formula; case; method; remark; result
amorphous indium gallium zinc oxide with an atomic ratio of In:Ga:Zn = 5:1:3; "O atom (neighbours Zn at 1.88 Å (which has 4 O), Zn at 1.91 Å (4 O), In at 2.07 Å (5 O); 3.73 Å from the defect) at an O vacancy (charge 0; the missing O was bonded to 3 In; nearest metals In at 2.0 Å, Zn at 2.2 Å, In at 2.4 Å, In at 2.5 Å and In at 2.9 Å)"; LAK on r2SCAN geometries; "such values missed their lab check; a learned potential made the glass; the structure isn't a minimum in HSE06; it may ionize in a larger cell"; "oxygen-17 quadrupolar coupling C_Q 4.00 MHz; asymmetry parameter η of the electric field gradient tensor 0.73"
gaseous Au(PMe3); name: (trimethylphosphine)gold; PBE0-D3(BJ)//ωB97X-D3(BJ); not checked against measurements; "vertical ionization energy 5.76 eV; adiabatic ionization energy (AIE) 5.57 eV; adiabatic electron affinity (anion is a weakly bound complex of fragments) 1.07 eV; anion VDE (anion is a weakly bound complex of fragments) 2.27 eV"